Computed values

| compound | space group | case | theory | remark | result |
|---|---|---|---|---|---|
| NbN | P-6m2, #187 | Ir in solid solution, chemical potentials bounded by the elemental phases or spontaneous vacancy formation, competing compounds not considered | PBEsol on r2SCAN geometries | not checked against measurements | Q_int (equilibrium, Nb-rich, from the most stable site) 8.65 eV; Q_int (equilibrium, N-rich, from the most stable site) 11.32 eV |
| Ta4N5 | I4/m, #87 | Ru in solid solution, chemical potentials bounded by the elemental phases or spontaneous vacancy formation, competing compounds not considered | RPBE on r2SCAN geometries | not checked against measurements; this route is in doubt | Q_int (equilibrium, Ta-rich, from the most stable site) 5.50 eV; Q_int (equilibrium, N-rich, from the most stable site) 5.42 eV |
| Ni2Si | Pnma, #62 | Sn in solid solution, chemical potentials bounded by the elemental phases or spontaneous vacancy formation, competing compounds not considered | r²SCAN | not checked against measurements; this route is in doubt | Q_int (equilibrium, Ni-rich, from the most stable site) 7.05 eV; Q_int (equilibrium, Si-rich, from the most stable site) 5.47 eV |
| TiSi | Pnma | dissolved Au, rich limits set by the pure elements or spontaneous vacancies, ignoring other compounds | RPBE on r2SCAN geometries | not checked against measurements | Q_int (equilibrium, Ti-rich, from the most stable site) 6.10 eV; Q_int (equilibrium, Si-rich, from the most stable site) 4.62 eV |
| TaN | P-6m2 | dissolved Ga, rich limits set by the pure elements or spontaneous vacancies, ignoring other compounds | r²SCAN | not checked against measurements | Q_int (equilibrium, Ta-rich, from the most stable site) 9.22 eV; Q_int (equilibrium, N-rich, from the most stable site) 11.87 eV |
| MoP | P-6m2, #187 | Re in solid solution, chemical potentials bounded by the elemental phases or spontaneous vacancy formation, competing compounds not considered | RPBE on r2SCAN geometries | not checked against measurements | Q_int (equilibrium, Mo-rich, from the most stable site) 6.97 eV; Q_int (equilibrium, P-rich, from the most stable site) 8.22 eV |